Compound & Symmetry & System & Method & Remark & Result \\
\hline
TiNiSi$_2$(101) surface & P4/nmm & 9.8 Å thin film & DFT-HSE06 & - & workfunction 4.84 eV \\
V$_{15}$Co & Cmmm & neutral $\mathrm{Va_{V}}$ (site 2 of 7), 32-atom cell, Co-rich growth conditions & DFT-HSE06 & doubtful: it includes the strain energy of another functional's geometry & formation energy 3.06 eV \\
PdCu2Sn2 & P-6m2 & Zn substituting for Pd, 1 in 6 & DFT-PBEsol & - & energy of substitution 1.75 eV \\
delafossite LaCuO$_2$ & - & $\mathrm{Gd_{La}}$, substituted fraction x = 1/13 & DFT-r2SCAN & - & net spin magnetisation per cell 7 μB; largest local magnetic moment (spin contribution) 6.741 μB \\
Hf4CuP & P4/mcc & (101) surface, 6.0 Å film & DFT-HSE06 & - & calculated bandgap 0.00 eV \\
CuHg$_2$InSe$_4$(010) surface & Cm & 10.5 Å thin film & DFT-r2SCAN & - & E$_{vac}$ − E$_{CBM}$ 4.47 eV \\
NbCoB2 & Pnma & - & rVV10 & - & electronic DOS in a window of about ±0.4 eV centered on the Fermi energy 0.543 states/eV per atom \\
In$_3$NPSb & Cm & neutral $\mathrm{Vac_{In}}$ (site 5 of 6), 36 atoms/cell & DFT-HSE06 & - & electronic DOS in a window of about ±0.4 eV centered on the Fermi energy 0.073 states/eV per atom \\
Al$_7$N$_4$P$_3$ & Cm & $\mathrm{Se_{P}}$ (site 3 of 3), substituted fraction x = 1/6 & OFR2 & doubtful: it includes the strain energy of another functional's geometry & energy of substitution 0.42 eV \\
pyrite iridium dioxide & - & $\mathrm{As_{Ir}}$, substituted fraction x = 1/16 & DFT-PBEsol & - & electronic DOS in a window of about ±0.4 eV centered on the Fermi energy 0.565 states/eV per atom \\
TaRhCu$_4$ & F$\bar{4}$3m & $\mathrm{Pt_{Rh}}$, substituted fraction x = 1/4 & DFT-r2SCAN & - & electronic DOS in a window of about ±0.4 eV centered on the Fermi energy 0.399 states/eV per atom \\
LiBa$_5$Nb$_4$O$_{15}$ & R$\bar{3}$m & neutral $\mathrm{Vac_{Nb}}$ (6-fold site), 25 atoms/cell & DFT-r2SCAN & - & electronic DOS in a window of about ±0.4 eV centered on the Fermi energy 0.948 states/eV per atom \\
Mg$_4$RhNi & I422 & - & DFT-PBEsol & - & electronic DOS in a window of about ±0.4 eV centered on the Fermi energy 0.478 states/eV per atom \\
Al$_6$N$_4$PSb & Cm & neutral $\mathrm{Vac_{N}}$ (site 3 of 4), 24 atoms/cell & DFT-HSE06 & - & electronic DOS in a window of about ±0.4 eV centered on the Fermi energy 0.094 states/eV per atom \\
HfPdIn(10$\bar{1}$0) surface & P$\bar{6}$2m & 19.7 Å thin film & r2SCAN+SOC & - & workfunction 4.27 eV \\
TiCrAs & P$\bar{6}$2m & neutral $\mathrm{As_{Ti}}$, pure-element reservoirs, 27-atom supercell & SOGGA & doubtful: it includes the strain energy of another functional's geometry & formation energy 3.35 eV \\